DFT results

Crystal  Space group  Method  Result
CaPtZn2Si  Imm2  r2SCAN  stiffness coefficient c11 125 GPa; stiffness coefficient c12 55.5 GPa; stiffness coefficient c13 91.9 GPa; stiffness coefficient c22 137 GPa; stiffness coefficient c23 75.6 GPa; stiffness coefficient c33 143 GPa
Co5O8  C2  r2SCAN+U  stiffness coefficient c46 2.0 GPa
TaPd6In  P4/mmm  r2SCAN  stiffness coefficient c11 275 GPa; stiffness coefficient c12 148 GPa; stiffness coefficient c13 144 GPa; stiffness coefficient c33 261 GPa; stiffness coefficient c44 94.4 GPa; stiffness coefficient c66 109 GPa
Mg2AgGa3  Pmm2  r2SCAN  stiffness coefficient c44 18.8 GPa; stiffness coefficient c55 13.5 GPa; stiffness coefficient c66 14.4 GPa
SrAg4Al4  I4/m  r2SCAN  stiffness coefficient c16 7.2 GPa
CaIrVO6  C2/c  r2SCAN  stiffness coefficient c11 241 GPa; stiffness coefficient c12 100 GPa; stiffness coefficient c13 77.3 GPa; stiffness coefficient c22 193 GPa; stiffness coefficient c23 77.6 GPa; stiffness coefficient c33 136 GPa
Ba2OS  Pmn21  r2SCAN+rVV10  stiffness coefficient c44 19.3 GPa; stiffness coefficient c55 18.4 GPa; stiffness coefficient c66 28.8 GPa
V3WMo3  P2_1/m  r2SCAN  stiffness coefficient c46 -15.7 GPa
LaPd4Zn  Cmmm  r2SCAN  stiffness coefficient c44 28.2 GPa; stiffness coefficient c55 59.7 GPa; stiffness coefficient c66 33.7 GPa
Ba3In2O5Se  P4/mmm  r2SCAN  stiffness coefficient c11 156 GPa; stiffness coefficient c12 91.1 GPa; stiffness coefficient c13 46.8 GPa; stiffness coefficient c33 93.3 GPa; stiffness coefficient c44 31.0 GPa; stiffness coefficient c66 63.8 GPa
C13H9BF2N2O  Cc  r2SCAN+rVV10  stiffness coefficient c44 5.9 GPa; stiffness coefficient c55 10.0 GPa; stiffness coefficient c66 8.3 GPa; stiffness coefficient c15 7.7 GPa; stiffness coefficient c25 0.8 GPa; stiffness coefficient c35 5.5 GPa
KTe2F9  P-1  r2SCAN+rVV10  stiffness coefficient c24 2.1 GPa; stiffness coefficient c25 -0.4 GPa; stiffness coefficient c26 -1.7 GPa; stiffness coefficient c34 3.6 GPa; stiffness coefficient c35 3.0 GPa; stiffness coefficient c36 1.3 GPa
NiZrSe2  P2/m  r2SCAN  stiffness coefficient c44 50.6 GPa; stiffness coefficient c55 29.8 GPa; stiffness coefficient c66 42.5 GPa; stiffness coefficient c15 3.2 GPa; stiffness coefficient c25 13.2 GPa; stiffness coefficient c35 -11.4 GPa
LaMgNi  P-62m  r2SCAN  stiffness coefficient c11 75.7 GPa; stiffness coefficient c12 44.4 GPa; stiffness coefficient c13 48.7 GPa; stiffness coefficient c33 82.9 GPa; stiffness coefficient c44 31.2 GPa
LaTa4Ge2  Cmmm  r2SCAN  stiffness coefficient c11 220 GPa; stiffness coefficient c12 101 GPa; stiffness coefficient c13 138 GPa; stiffness coefficient c22 239 GPa; stiffness coefficient c23 77.3 GPa; stiffness coefficient c33 177 GPa
Ca2Ag2In  C2/c  r2SCAN  stiffness coefficient c11 73.9 GPa; stiffness coefficient c12 34.0 GPa; stiffness coefficient c13 40.0 GPa; stiffness coefficient c22 66.5 GPa; stiffness coefficient c23 37.1 GPa; stiffness coefficient c33 69.7 GPa
AgFeP2O7  P2_1/c  r2SCAN+U  stiffness coefficient c44 65.0 GPa; stiffness coefficient c55 35.4 GPa; stiffness coefficient c66 45.9 GPa; stiffness coefficient c15 -5.6 GPa; stiffness coefficient c25 -14.0 GPa; stiffness coefficient c35 0.2 GPa
PtAu7  Fm-3m  r2SCAN  stiffness coefficient c11 190 GPa; stiffness coefficient c12 156 GPa; stiffness coefficient c44 36.9 GPa
PtAu4  I4/m  r2SCAN  stiffness coefficient c11 206 GPa; stiffness coefficient c12 157 GPa; stiffness coefficient c13 164 GPa; stiffness coefficient c33 198 GPa; stiffness coefficient c44 34.1 GPa; stiffness coefficient c66 30.1 GPa
ZrRuIrSn  I-4m2  r2SCAN  stiffness coefficient c11 309 GPa; stiffness coefficient c12 166 GPa; stiffness coefficient c13 154 GPa; stiffness coefficient c33 333 GPa; stiffness coefficient c44 95.6 GPa; stiffness coefficient c66 147 GPa
Rh2IrS6  C2/m  r2SCAN  stiffness coefficient c11 286 GPa; stiffness coefficient c12 89.4 GPa; stiffness coefficient c13 81.0 GPa; stiffness coefficient c22 254 GPa; stiffness coefficient c23 76.1 GPa; stiffness coefficient c33 139 GPa
Cr2CoIr5  Amm2  r2SCAN  stiffness coefficient c11 491 GPa; stiffness coefficient c12 100 GPa; stiffness coefficient c13 138 GPa; stiffness coefficient c22 493 GPa; stiffness coefficient c23 138 GPa; stiffness coefficient c33 489 GPa
Pd3Pt2Zn3  Immm  r2SCAN  stiffness coefficient c44 60.8 GPa; stiffness coefficient c55 84.7 GPa; stiffness coefficient c66 83.6 GPa
Na5Li3Ti2S8  C2/c  r2SCAN  stiffness coefficient c44 23.6 GPa; stiffness coefficient c55 14.6 GPa; stiffness coefficient c66 14.9 GPa; stiffness coefficient c15 -1.7 GPa; stiffness coefficient c25 0.7 GPa; stiffness coefficient c35 2.7 GPa
C10H8Cl2Cu2N2  P2_1/c  r2SCAN+rVV10  stiffness coefficient c44 3.8 GPa; stiffness coefficient c55 7.7 GPa; stiffness coefficient c66 2.5 GPa; stiffness coefficient c15 -0.8 GPa; stiffness coefficient c25 -6.1 GPa; stiffness coefficient c35 4.4 GPa
C22H20Ag2F6N4O6S2  P-1  r2SCAN+rVV10  stiffness coefficient c45 -3.0 GPa; stiffness coefficient c46 1.8 GPa; stiffness coefficient c56 -1.2 GPa
PrCu2In  Fm-3m  r2SCAN  stiffness coefficient c11 136 GPa; stiffness coefficient c12 59.1 GPa; stiffness coefficient c44 26.4 GPa
La2ScNi9  R-3m  r2SCAN  stiffness coefficient c11 204 GPa; stiffness coefficient c12 119 GPa; stiffness coefficient c13 87.6 GPa; stiffness coefficient c33 191 GPa; stiffness coefficient c44 45.7 GPa; stiffness coefficient c14 5.4 GPa
Y6C2OS3  C2/m  r2SCAN  stiffness coefficient c44 90.6 GPa; stiffness coefficient c55 90.7 GPa; stiffness coefficient c66 73.6 GPa; stiffness coefficient c15 -15.2 GPa; stiffness coefficient c25 15.4 GPa; stiffness coefficient c35 0.4 GPa
Ti3Zn4Ga2  C2/m  r2SCAN  stiffness coefficient c11 241 GPa; stiffness coefficient c12 71.5 GPa; stiffness coefficient c13 52.1 GPa; stiffness coefficient c22 249 GPa; stiffness coefficient c23 69.3 GPa; stiffness coefficient c33 233 GPa
Sc2N  P6_3mc  r2SCAN  stiffness coefficient c11 248 GPa; stiffness coefficient c12 68.1 GPa; stiffness coefficient c13 29.4 GPa; stiffness coefficient c33 200 GPa; stiffness coefficient c44 22.7 GPa
LuNi2 Laves phase  Fd-3m  r2SCAN  stiffness coefficient c11 200 GPa; stiffness coefficient c12 115 GPa; stiffness coefficient c44 72.6 GPa